Computed values

According to Meep, on r²SCAN with the gap of HSE06, strontium zinc silicate (space group P-421m) has a WGP extinction ratio at 193 nm of 0.4 dB and a TM transmittance of the wire-grid polarizer at 193 nm of 94 %.
At the HSE level, AgAlCd2Te4 (space group I-42m) shows a calculated E_g^dir of 1.83 eV.